Mn₂GeO₂, atomically thin sheet by PBEsol => work function 4.65 eV
MnPTe₃, atomically thin sheet, -1.5% biaxial strain in its plane by PBEsol => work function 4.20 eV
tantalum tin selenide TaSnSe₄, atomically thin sheet, +3% uniaxial strain along a shortest lattice vector, other dimensions held by PBEsol => work function 5.35 eV
TiSnS₂Se₂, atomically thin sheet, -0.5% biaxial strain in its plane by LDA => work function 6.04 eV